First-principles data

Task: estimate the r2SCAN+SOC result for Y substituting for Ag in phi-AgIn2 (I4/mcm) (12.5% Y).
Answer: density of states within about 0.4 eV of the Fermi level 0.391 states/eV per atom

Q: What does PET-OMat-S (machine-learned potential) give for the (001) surface of orthorhombic manganese phosphide (Mn3P) (Cmcm, #63) (6.9 Å thick) (remark: not the ground state)?
A: The surface energy is 2.17 J/m2.